First-principles data

compound	functional	remark	result	measured
rhombohedral ZnCO₃(101̄4) on a chalcopyrite CuBS₂(110) substrate	r²SCAN+rVV10	-	work of separation (WoS) 0.519 J m-2; minimum atom–atom distance between film and substrate 1.45 Å; interface dipole -0.0899 eV	-
P63/mmc NiSb(10-10) on Pnma TiSi(210)	r²SCAN+rVV10	-	work of separation (WoS) 1.51 J m-2; minimum atom–atom distance between film and substrate 2.28 Å; contact potential difference 0.229 eV	-
ZrO₂(110) (polar orthorhombic hafnia structure)/Cu(001) interface	r²SCAN+rVV10	this method failed a lab check: a work of adhesion's change between two substrates	interfacial cleavage energy 1.51 J m-2; work of adhesion (capped at twice the metal surface energy) 1.51 J m-2; contact angle 105 °	Cu on ZrO2: work of adhesion = 0.65 J/m² (liquid metal)
Fm-3m PbSe(110) on Pm-3m Rb3AuO(110)	r²SCAN+rVV10	-	work of separation (WoS) 0.705 J m-2; minimum atom–atom distance between film and substrate 2.08 Å; interface dipole 2.56 eV	-
cubic GeTe(111) on an orthorhombic CaSO₄(100) substrate	r²SCAN+rVV10	-	work of separation (WoS) 0.216 J m-2; minimum atom–atom distance between film and substrate 2.85 Å; interface dipole 0.0482 eV	-
cubic LiBr(100) on a cubic RbF(100) substrate, lattice match 2	r²SCAN+rVV10	-	work of separation (WoS) 0.276 J m-2; minimum atom–atom distance between film and substrate 1.76 Å; interface dipole 1.54 eV	-
trigonal Ag₂BaS₂(0001) on a hexagonal CdSe(0001)A substrate	r²SCAN+rVV10	-	work of separation (WoS) 0.777 J m-2; minimum atom–atom distance between film and substrate 2.73 Å; interface dipole -0.414 eV	-
rock-salt ThGe(100) on a hexagonal PtSb(101̄0) substrate	r²SCAN+rVV10	-	work of separation (WoS) 1.50 J m-2; minimum atom–atom distance between film and substrate 2.62 Å; contact potential difference -0.868 eV	-
γ-Sr₂GeSe₄(100) on a cubic MgS(100) substrate	r²SCAN+rVV10	-	work of separation (WoS) 0.383 J m-2; minimum atom–atom distance between film and substrate 2.85 Å; interface dipole -0.637 eV	-
α-Ti₃SiC₂(0001) on a body-centered cubic Li(110) substrate	r²SCAN+rVV10	-	work of separation (WoS) 2.49 J m-2; minimum atom–atom distance between film and substrate 2.54 Å; contact potential difference 1.65 eV	-
body-centered cubic Ta(110) on a trigonal SiO₂(011̄1) substrate, lattice match 4	r²SCAN+rVV10	this method failed a lab check: work of separation	work of separation (WoS) 2.09 J m-2	-
tetragonal MoO₂(100) on a cubic GeTe(111) substrate	r²SCAN+rVV10	this method failed a lab check: work of separation	work of separation (WoS) 0.483 J m-2	-